First-principles data

DFT (PBEsol) run on CoPt in P63/mmc finished: density = 16.13 g/cm³, mean distance to the nearest neighbour = 2.614 Å, lattice constant a = 2.676 Å, lattice constant c = 8.434 Å, mean distance from the Pt site to its 12 nearest neighbours = 2.645 Å [experimental value: CoPt (P4/mmm): density 15.5 g/cm³ (permanent magnet grade)]
MACE-MPA-0 (machine-learned potential) run on NiCu4Al7 in Pmmm (remark: without LO-TO splitting) finished: highest zone-center phonon frequency = 439 cm⁻¹
r2SCAN meta-GGA run on Al2O3 in Pna21, -2.4% biaxial strain in the (010) plane finished: longest distance from Al to its first shell of neighbours = 2.239 Å, strain normal to the (010) plane = 2.046 %
SevenNet-0 (machine-learned potential) run on YLaSi2O7 in C2 (remark: without LO-TO splitting) finished: highest zone-center phonon frequency = 979 cm⁻¹
DFT (PBE) run on NaBaHfBiO6 in F-43m, -2.25% uniaxial strain along [110] (remark: doubtful) finished: hole mass (harmonic mean over directions) = 1.529 m_e
DFT-LDA run on MnPS3 in C2/m, +1.5% uniaxial strain along [010], other dimensions held finished: mean electron effective mass = 1.38 electron masses
SevenNet-0+D3(BJ) (machine-learned potential) run on CdI2-type MgI2 finished: shear modulus (Hill average) = 7.62 GPa, Young's modulus (Hill average) = 19.66 GPa, elastic constant C11 = 41.09 GPa, elastic constant C12 = 15.87 GPa, elastic constant C13 = 6.19 GPa, elastic constant C33 = 18.07 GPa
r2SCAN meta-GGA run on CdSc2SnO6 in P-6m2, on the lattice of CdIn2SnO6 finished: density of states within about 0.2 eV of the Fermi level = 0.066 states/eV per atom
r2SCAN meta-GGA run on Al6PAs2Sb3 in P3m1, +2.25% biaxial strain in the (0001) plane (remark: without LO-TO splitting) finished: highest zone-center phonon frequency = 428 cm⁻¹
RPBE run on Fe in Im-3m finished: net magnetic moment = 2.24 μB per atom [experimental value: saturation moment per atom 2.22 μB (ground state)]
SCAN run on La2YTaO7 in Cmmm finished: calculated band gap = 3.76 eV
PET-OMat-S (machine-learned potential) run on Ni2AgSn in Fm-3m finished: bulk modulus = 133 GPa